[DFT (r2SCAN)] P impurity at the Σ5 (210)[001] symmetric tilt grain boundary in face-centered cubic Rh, most stable solute configuration, Γ = 1/0.81 atoms/nm²: nearest Rh neighbor distance of the P solute = 2.22 Å, Q_Bader(P solute) = 0.12 e, Voronoi polyhedral volume of the P solute atom = 11.1 Å^3